Computed values

Within HSE06, Si-site Al complexed with Si-site vanadium in 4H-carborundum (space group P6₃mc) (4H polytype, charge -1, spin 1/2, on the hexagonal site of Si and the quasi-cubic site of Si, about Cs symmetry, nucleus: C with 3 Si at 1.86 to 1.88 Å and 1 V at 1.98 Å, 1.98 Å from the atom with the most spin) is found to have an isotropic ¹³C hyperfine coupling a of -18.7 MHz, an axial ¹³C hyperfine coupling b (A∥ = a + 2b) of -0.88 MHz, a net spin on the atom (in its Voronoi cell) of -0.014 electrons, a net s spin on the atom (in its PAW sphere) of -0.003 electrons and a net p spin on the atom (in its PAW sphere) of -0.018 electrons.
N_C-Sn_C in carbon (C) (space group Fd-3m) (charge 0, spin 1/2, about Cs symmetry, nucleus: C with 4 C at 1.49 to 1.56 Å, 1.49 Å from the atom with the most spin, mean of 2 alike) was studied in HSE06, where its isotropic ¹³C hyperfine coupling a equals -25.5 MHz, its axial ¹³C hyperfine coupling b (A∥ = a + 2b) equals 1.19 MHz, its net spin on the atom (in its Voronoi cell) equals 0.000 electrons, its net s spin on the atom (in its PAW sphere) equals -0.004 electrons and its net p spin on the atom (in its PAW sphere) equals -0.015 electrons.
Within r²SCAN on HSE06 geometries, C on P's site next to a vacancy of P in zinc-blende InP (space group F-43m) (charge +1, spin 1/2, about Cs symmetry, nucleus: C with 4 In at 2.17 to 2.26 Å, part of the defect, 6.62 Å from the atom with the most spin) (remark: this charge is never the stable one; in a test radical the isotropic part was over 25% off the all-electron value) is found to have an isotropic ¹³C hyperfine coupling a of 1.22 MHz and an axial ¹³C hyperfine coupling b (A∥ = a + 2b) of 0.79 MHz.
C on N's site next to C on N's site in wurtzite AlN (space group P63mc) (charge -1, spin 1/2, about Cs symmetry, nucleus: C with 4 Al at 1.91 to 1.97 Å, part of the defect and with the most spin) was studied in DD-PBE0 on HSE06 geometries, where its isotropic ¹³C hyperfine coupling a equals 36.2 MHz, its axial ¹³C hyperfine coupling b (A∥ = a + 2b) equals 36.5 MHz and its net spin on the atom (in its Voronoi cell) equals 0.384 electrons.
Within DD-PBE0 on HSE06 geometries, C_O-F_O in ferroelectric orthorhombic hafnium(IV) oxide (charge +2, spin 1/2, on the O site with 3 Hf at a mean 2.10 Å and the O site with 3 Hf at a mean 2.10 Å, about C1 symmetry, nucleus: C with 1 O at 1.43 Å and 4 Hf at 2.17 to 2.85 Å, part of the defect and with the most spin) (remark: the electron may be partly the host's own) is found to have an isotropic ¹³C hyperfine coupling a of 32.4 MHz, an axial ¹³C hyperfine coupling b (A∥ = a + 2b) of 57.3 MHz and a net spin on the atom (in its Voronoi cell) of 0.624 electrons.
Within DD-PBE0 on HSE06 geometries, C on O's site next to Ti on Hf's site in HfZrO4 (space group Pc) (polar orthorhombic phase, Hf and Zr in alternate (001) planes, charge +1, spin 1/2, on the O site with 2 Hf and 1 Zr at a mean 2.11 Å, about C1 symmetry, nucleus: C with 1 O at 1.38 Å, 1 Ti at 2.02 Å, 1 Hf at 2.29 Å and 2 Zr at 2.59 to 2.94 Å, part of the defect and with the most spin) (remark: this charge is never the stable one) is found to have an isotropic ¹³C hyperfine coupling a of 36.3 MHz, an axial ¹³C hyperfine coupling b (A∥ = a + 2b) of 53.6 MHz and a net spin on the atom (in its Voronoi cell) of 0.601 electrons.
C_O-Y_Zr in monoclinic zirconium(IV) oxide (space group P2₁/c) (charge 0, spin 1/2, on the O site with 3 Zr at a mean 2.09 Å, about C1 symmetry, nucleus: C with 1 O at 1.44 Å, 2 Zr at 2.15 to 2.25 Å and 1 Y at 2.87 Å, part of the defect and with the most spin) was studied in DD-PBE0 on HSE06 geometries, where its isotropic ¹³C hyperfine coupling a equals 71.1 MHz, its axial ¹³C hyperfine coupling b (A∥ = a + 2b) equals 61.6 MHz and its net spin on the atom (in its Voronoi cell) equals 0.695 electrons.
Within PBEsol on HSE06 geometries, C_O-Cuᵢ in alpha-aluminum(III) oxide (space group R-3c) (charge +1, spin 1, about C1 symmetry, nucleus: C with 1 Cu at 1.89 Å and 4 Al at 1.97 to 2.11 Å, part of the defect and with the most spin) is found to have an isotropic ¹³C hyperfine coupling a of 23.1 MHz, an axial ¹³C hyperfine coupling b (A∥ = a + 2b) of 21.8 MHz and a net spin on the atom (in its Voronoi cell) of 0.888 electrons.